hexagonal Ti2Se (P63/mmc, No. 194), same cell size and shape as Hf2Se / PBEsol / stiffness matrix element C33: 146.5 GPa / stiffness matrix element C44: 50.33 GPa / isotropic Poisson ratio (VRH): 0.138 / longitudinal sound speed in the polycrystalline material: 4.928 km s⁻¹ / polycrystalline transverse sound velocity: 3.193 km s⁻¹ / Debye characteristic temperature from elastic data: 382.4 K
triclinic Ni12PtFeCo4 (P-1, No. 2) / GAM / net spin moment: 1.04 μ_B/atom
monoclinic CuMn5Pt6 (C2/m, No. 12) / HSE06 (remark: not the ground state) / computed band gap: 0.00 eV
cubic Rh7W (Fm-3m, No. 225) / PBEsol / near-Fermi-level density of states (DOS, window half-width ≈ 0.2 eV): 0.910 states/eV per atom / Hill shear modulus: 177.4 GPa / aggregate Young's modulus Y (VRH): 446.4 GPa / stiffness matrix element C11: 483.6 GPa / stiffness matrix element C12: 219.4 GPa / stiffness matrix element C44: 216.1 GPa
monoclinic GaIn2AlP3Sb (Pm, No. 6), (001) plane strained biaxially by +1.6% / r2SCAN+D3(BJ) / computed minimum vertical band gap: 0.777 eV
monoclinic SnPb2SrTe3S (Pm, No. 6), +2% [100] uniaxial strain / HLE17 (remark: doubtful) / harmonic average of the effective mass of holes over crystal directions: 0.226 m₀
triclinic Ga4Cu2S6IBr (P1, No. 1), 4.5 GPa / HSE06 / computed band gap: 2.39 eV
RhCo7 (P-6m2) / BEEF-vdW / computed band gap: 0.00 eV
monoclinic Al4GaInSe6 (Cm, No. 8) / r2SCAN+rVV10 / harmonic average of the effective mass of holes over crystal directions: 1.363 m₀
hexagonal ScYCS (P63mc, No. 186) / PBEsol (remark: without LO-TO splitting) / highest phonon wavenumber at q = 0 (without LO–TO splitting): 568 cm⁻¹
trigonal TiCaN2 (P3m1, No. 156) / TASK / harmonic average of the effective mass of holes over crystal directions: 0.708 m₀
monoclinic CuPd6 (C2/m, No. 12) / r²SCAN / near-Fermi-level density of states (DOS, window half-width ≈ 0.2 eV): 1.498 states/eV per atom
monoclinic CuAlSSe (C2/m, No. 12) / PBEsol / enthalpy of formation: -0.62 eV/atom
rhombohedral Pd3Pt5 (R-3m, No. 166) / r²SCAN / mean atomic volume: 15.2 Å³/atom
InSb (Cmcm), at 2 GPa / r²SCAN / optical reflectivity at a wavelength of 589 nm: 72.01 % / n(589 nm): 3.625 / imaginary part of the refractive index at 589 nm: 5.515 / n(193 nm): 0.709 / imaginary part of the refractive index at 193 nm: 2.189 [experimental value: InSb (F-43m) at ambient pressure: refractive index = 4.1 (below the absorption edge)]
orthorhombic Be2Cd3Se4Te (Imm2, No. 44) / PBE0-1/3 / mean atomic volume: 24.3 Å³/atom
NaAgBaMnV2O8 (P3m1) / rMS-RPBEl (remark: doubtful: it includes the strain energy of another functional's geometry) / enthalpy of formation: -2.03 eV/atom
C8H6N2S6 (P21/c) / HSE06+D3 / computed band gap: 1.27 eV
tetragonal Zr2Si (I4/mcm, No. 140) / WC / near-Fermi-level density of states (DOS, window half-width ≈ 0.2 eV): 0.510 states/eV per atom
orthorhombic Sc8AsP5S2 (Immm, No. 71) / r²SCAN / enthalpy of formation: -1.86 eV/atom
rhombohedral Zn2SnPbSe4 (R3m, No. 160) / PBEsol / volumetric mass density: 7.117 g/cc / mean nearest-neighbour (NN) spacing: 2.781 Å / lattice parameter a: 3.967 Å / c-axis lattice parameter: 39.68 Å / mean bond length between the Se site and its 6 nearest neighbours: 2.831 Å
tetragonal ordered SrS0.25Se0.75 (P4/mmm, No. 123) / r²SCAN (remark: doubtful) / effective mass of electrons: 0.40 m₀
tetragonal AuTa (P4/mmm, No. 123) / PBEsol / near-Fermi-level density of states (DOS, window half-width ≈ 0.2 eV): 0.689 states/eV per atom / mean carrier speed at the Fermi energy: 6.165 10⁵ m/s / Hill shear modulus: 81.25 GPa / aggregate Young's modulus Y (VRH): 216.8 GPa / stiffness matrix element C11: 321.8 GPa / stiffness matrix element C12: 136.5 GPa
wurtzite ZnTe (P63mc), -2.4% biaxial strain in the (10-10) plane, other dimensions held / r²SCAN / harmonic average of the effective mass of holes over crystal directions: 0.303 m₀ / energy relative to the unstrained structure: 13.41 meV/atom / half-trace of the in-plane stress tensor (compression negative): -3.188 GPa [experimental value: unstrained ZnTe (phase not stated): hole mass = 0.6 m_e (directional geometric average mass)]
orthorhombic Al2Ga3Ti3 (Pmmm, No. 47) / r2SCAN+SOC / near-Fermi-level density of states (DOS, window half-width ≈ 0.2 eV): 0.491 states/eV per atom
tetragonal MoCrN2 (P4/mmm, No. 123), 3 GPa / LDA / near-Fermi-level density of states (DOS, window half-width ≈ 0.2 eV): 0.762 states/eV per atom / mean carrier speed at the Fermi energy: 3.787 10⁵ m/s / spin polarization near E_F: 11.59 % / maximum spin magnetic moment on a single atom: 1.906 μB
hexagonal Au3PdNi8 (P-6m2, No. 187) / EAM (force field) / Hill shear modulus: 20.54 GPa / aggregate Young's modulus Y (VRH): 58.67 GPa / stiffness matrix element C11: 195.7 GPa / stiffness matrix element C12: 161.7 GPa / stiffness matrix element C13: 59.17 GPa / stiffness matrix element C33: 277.8 GPa
cubic perovskite TiBaO3 / r²SCAN / computed minimum vertical band gap: 2.303 eV [experimental value: band gap = 3.41 eV (thermal gap from high-temperature equilibrium conductivity (above 600 C), conductivity minimum vs PO2)]
orthorhombic Al3Ba7O2 (Cmmm, No. 65) / PBEsol / near-Fermi-level density of states (DOS, window half-width ≈ 0.4 eV): 0.645 states/eV per atom / Hill shear modulus: 14.22 GPa / aggregate Young's modulus Y (VRH): 37.51 GPa / isotropic Poisson ratio (VRH): 0.319 / longitudinal sound speed in the polycrystalline material: 3.334 km s⁻¹ / polycrystalline transverse sound velocity: 1.720 km s⁻¹
Ba2ZnAsBi (P21/m), -3% biaxial strain in the (010) plane, other dimensions held / r²SCAN / energy relative to the unstrained structure: 14.72 meV/atom / half-trace of the in-plane stress tensor (compression negative): -2.182 GPa
hexagonal GaInFe6B (P-6, No. 174), in the ferromagnetic phase / r²SCAN / mean atomic volume: 12.5 Å³/atom
hexagonal Ni2Ge (P63/mmc, No. 194), +1.6% [11-20] uniaxial strain, lateral dimensions fixed / r²SCAN / mean nearest-neighbour (NN) spacing: 2.377 Å / minimum first-shell distance around Ge: 2.308 Å / maximum first-shell bond length around germanium: 2.654 Å